Computed values

CsKPdH₆ [#216] by r²SCAN => Voigt–Reuss–Hill shear modulus 5.34 GPa, E_VRH 14.26 GPa, energy of mixing ΔE_mix (reference states: K₂PdH₆ and Cs₂PdH₆, both in space group Fm3̄m) 20.43 meV atom⁻¹, polycrystalline Poisson's ratio ν (Hill average) 0.336, longitudinal sound speed in the polycrystalline material 2.724 km/s, polycrystalline shear wave velocity 1.355 km/s
ScInSi2O7 [Imma] by SevenNet-0 (machine-learned potential) => Voigt–Reuss–Hill shear modulus 109.3 GPa, E_VRH 284.8 GPa, highest zone-center phonon frequency of the computed cell 839.5 cm-1, polycrystalline Poisson's ratio ν (Hill average) 0.302, longitudinal sound speed in the polycrystalline material 8.682 km/s, polycrystalline shear wave velocity 4.620 km/s
NiSiO₃ [#15] by PET-OMat-S (machine-learned potential) => Voigt–Reuss–Hill shear modulus 62.08 GPa, E_VRH 156.6 GPa, polycrystalline Poisson's ratio ν (Hill average) 0.261, longitudinal sound speed in the polycrystalline material 6.891 km/s, polycrystalline shear wave velocity 3.918 km/s, Debye temperature Θ_D from the average sound velocity 581.9 K
TiCo₈ [#139] by SevenNet-0 (machine-learned potential) => Voigt–Reuss–Hill shear modulus 66.57 GPa, E_VRH 172.4 GPa, elastic tensor component C11 260.5 GPa, elastic tensor component C12 40.31 GPa, elastic tensor component C13 116.4 GPa, elastic tensor component C33 192.6 GPa